First-principles data

crystal  space group  case  functional  remark  effective mass of electrons [mₑ]
C10H18Br2N4S2Sn  P-1  -1.2% uniaxial strain along [010]  optB88-vdW  doubtful: the cell's symmetry or starting geometry may have kept it from a lower structure  3.45